Computed values

| Compound | Case | Method | Remark | Transition-state destabilisation relative to the clean surface, both energies referenced to the gas (positive = less stable) [eV] |
|---|---|---|---|---|
| the reaction Ru(hfac)2(CO)2* → Ru(hfac)(CO)2* + hfac* on Ru(0001) precovered with 15.7 Zn per nm² | 1.59 nm² cell, hfac: hexafluoroacetylacetonate | RPBE//rev-vdW-DF2 | the clean surface was searched harder than the layer; DFT didn't follow the whole path; it binds differently on the clean surface; the clean surface's value is doubtful | 1.25 |
| the reaction Rh(CH2CHCHCH2)(Cp)* → Rh(CH2CHCCH2)(Cp)* + H* on Rh(211) precovered with 7.9 NH per nm² | 1.78 nm² cell | optB88-vdW//rev-vdW-DF2 | the same calculation in rev-vdW-DF2 missed its lab check on clean surfaces' barriers; it binds differently on the clean surface | 2.39 |